{"compound": "gas-phase reaction ZnMe(hmds) → ZnMe + hmds", "system": "hmds: bis(trimethylsilyl)amido", "method": "a collision-limit estimate on ωB97M-V//PBE0-D3(BJ)", "remark": "not checked against measurements; unsure, as CCSD(T) disagrees", "upper bound on log10(k∞/s⁻¹) at 200 °C": -24.3, "upper bound on log10(k∞/s⁻¹) at 300 °C": -16.7, "upper bound on log10(k∞/s⁻¹) at 400 °C": -11.3}
{"compound": "HfN (hafnium(III) nitride)", "space_group": "Fm-3m", "system": "Mn diffusing interstitially", "method": "r²SCAN", "Q_Bader(Mn), lowest-energy state [e]": 0.25, "m_Mn, lowest-energy state [μ_B]": 0.0, "ground-state relaxation volume [Å^3]": 17.1, "closest Mn-N contact in the lowest-energy structure [Å]": 1.94, "closest Mn-Hf contact in the lowest-energy structure [Å]": 2.07}
{"compound": "reduced-density amorphous InGaZnO₄ (ρ = 4.75 g cm⁻³)", "system": "O atom (bonded to 2 In, 1 Ga and 1 Zn; 3.13 Å from the defect) at an O vacancy (charge +2; the missing O was bonded to 2 In and 1 Zn; nearest metals In at 2.2 Å, Zn at 2.3 Å, In at 2.4 Å, Ga at 3.2 Å and In at 3.5 Å)", "method": "LAK on r2SCAN geometries", "remark": "such values missed their lab check; a learned potential made the glass; includes a lasting rearrangement of the glass", "¹⁷O quadrupole coupling constant (C_Q) [MHz]": 2.99}
{"compound": "wurtzite GaN with Lu on 8.33% of the cation sites", "system": "(0001) film at +1% biaxial strain, one quasi-random Ga44Lu4N48 cell, single domain", "method": "LDA", "remark": "not checked against measurements", "33 component of the piezoelectric stress tensor e [C/m²]": 1.24, "31 component of the piezoelectric stress tensor e [C/m²]": -0.43, "15 component of the piezoelectric stress tensor e [C/m²]": -0.26, "e31,eff of a substrate-clamped thin film [C/m²]": -0.84}
{"compound": "β-Si₃N₄(0001) with 6.0 OH/nm² and 6.0 NH/nm²", "system": "reaction O-H* + Hf(MeCp)2Me2 → O-Hf(MeCp)2Me* + CH4 (Hf(MeCp)2Me2 = dimethylbis(methylcyclopentadienyl)hafnium), 1.50 nm² cell, gas at 10 Pa", "method": "transition-state theory on HSE06-D3(BJ)//r2SCAN+rVV10", "remark": "r2SCAN+rVV10 missed its lab check on sticking probabilities; the slab has a lower form", "Arrhenius activation energy Ea with the adsorbed state as initial state, T = 250 °C [eV]": 0.44, "log10[k(250 °C)/s⁻¹] for the adsorbed precursor state reacting": 8.1, "decadic logarithm of the reverse reaction rate constant, k in s⁻¹, at 250 °C": -10.9, "log10 of the reactive sticking coefficient at 250 °C": -2.8}
{"compound": "gas-phase reaction CoF2 + SiH4 → CoHF + SiH3F", "method": "transition-state theory on ωB97M(2)//PBE0-D3(BJ)", "remark": "not checked against measurements; oxidative addition wasn't searched", "decadic logarithm of the rate per molecule (s⁻¹) at T = 200 °C with 100 Pa of the co-reactant": 1.2, "decadic logarithm of the rate per molecule (s⁻¹) at T = 300 °C with 100 Pa of the co-reactant": 1.7, "decadic logarithm of the rate per molecule (s⁻¹) at T = 400 °C with 100 Pa of the co-reactant": 2.0}
{"compound": "polar orthorhombic HfO₂ (space group 29) with cation-site Sr at 3.12% and compensating O vacancies on 1.56% of the O sublattice", "system": "(111) film at +3% biaxial strain, one quasi-random Hf31SrO63 cell, single domain, axis 1 the long one and 3 along the polarization as counted from fluorite", "method": "r2SCAN+rVV10", "remark": "not checked against measurements", "31 component of the piezoelectric stress tensor e [C/m²]": -3.32, "32 component of the piezoelectric stress tensor e [C/m²]": -2.13, "15 component of the piezoelectric stress tensor e [C/m²]": -0.64, "24 component of the piezoelectric stress tensor e [C/m²]": 0.50}
{"compound": "Si-O bond-breaking step in wet etching of low-k SiCOH (modeled by the Si(CH₃)₂(OH)-OSiH₃ cluster) by aqueous OH⁻", "system": "3 further explicit waters, etchant at 1 mol/L, associative path", "method": "r2SCAN-D4/SMD//B3LYP-D4", "remark": "this method missed its lab check; the change with temperature is unreliable", "log10 of the Eyring rate constant per bond (s⁻¹) at 80 °C and 1 M etchant": 3.0}
{"compound": "hydrogen at the coincidence-lattice interface between the (110) face of Mo and the (0001) face of Ti", "system": "one solute atom per 1.05 nm², matched at 15:14 surface cells, rotated by 0.4°, Ti strained by 1.4% and -0.6%", "method": "r²SCAN", "remark": "not checked against measurements; an idealized interface, with no sites tried inside the Ti; the partner has distorted; the host has moments that may be an artifact", "free-surface segregation energy from an interstitial site in bulk Mo (negative if bound) (solute on the Ti fracture surface) [eV]": -1.79}
{"compound": "a free-standing (100) film of 6 cation layers cut from antipolar orthorhombic (Pbca) HfO2", "system": "indexed on a 10.0 × 5.2 × 5.0 Å cell, with 1 × (O replaced by 2 Cl) on each face per 26 Å² cell", "method": "r2SCAN+rVV10", "remark": "not checked against measurements", "surface stress σs parallel to the 5.04 Å side of the cell (+ tensile, − compressive) [N/m]": -4.41, "tension-positive surface stress at right angles to the cell's 5.04 Å side [N/m]": -2.06, "shear surface stress abs(f12) (axis 1 along the 5.04 Å lattice vector) [N/m]": 1.84}
{"compound": "σ-Ta₂Al", "experiment": "formation enthalpy = -34.2 kJ/mol, or -0.118 eV/atom (298 K, Knudsen effusion mass spectrometry)", "method": "RPBE//rev-vdW-DF2", "ΔHf [eV/atom]": -0.25}
{"compound": "first transition state in the aqueous cleavage of the Al-N bond of Al(OH)2(H2O)-NHAl(OH)2(H2O) (a cluster model of AlN) by HF2⁻ with NH4⁺", "system": "3 further explicit waters, etchant at 1 mol/L, its parts already together, a path on which the metal first binds the new group; at this point: Al-F forms and H transfer", "method": "B3LYP-D4/C-PCM", "r(Al–N_leaving) [Å]": 1.887, "imaginary-mode frequency νi (magnitude) [cm⁻¹]": 129, "aluminum–fluorine separation along the forming bond [Å]": 2.732, "angle between the forming bond and the leaving-group bond [°]": 85}
{"compound": "the gas-phase reaction Al(iPr-amd)(CH3)2 → Al(iPr-amd) + C2H6", "system": "iPr-amd: N,N'-diisopropylacetamidinate", "method": "PBE0-D3(BJ)", "remark": "not checked against measurements", "ΔrH(298 K) [kJ/mol]": 192.0, "reaction entropy at 298 K and 1 bar [J/(mol K)]": 144}
{"compound": "diamond cubic Si", "space_group": "Fd-3m", "system": "interstitial Os, charge +1, spin 1/2, about D2d symmetry, nucleus: Si with 4 Si at 2.35 to 2.36 Å, 4.5 Å from the atom with the most spin, mean of 8 alike", "method": "HSE06", "remark": "sensitive to the k-mesh", "Voronoi atomic spin population ρ [electrons]": 0.003, "atomic p spin population ρp (PAW sphere) [electrons]": 0.001}
{"compound": "elementary step BH₃* → BH₂* + H* on B-covered Mo(110) with 23.2 preadsorbed B atoms per nm²", "system": "1.12 nm² cell", "method": "rev-vdW-DF2", "remark": "not checked against measurements; an adsorbed state may be short-lived", "reaction energy with each species adsorbed separately [eV]": -0.36}
{"compound": "clean α-Al₂O₃(0001) surface", "system": "ordered monolayer of the phosphonic acid C11H25O3P (R-PO(OH)2 → RPO3H* + H*, R = undecyl, H* on a surface anion), 3.41 molecules per nm², 2 per cell", "method": "rev-vdW-DF2", "remark": "this kind of calculation missed its lab check; such changes were mostly too negative; protons moved, so the layer isn't quite the equation's product; includes a rearrangement of the surface", "surface-dipole contribution to the work function change on coating (vacuum-level step, no band bending) [eV]": 0.05}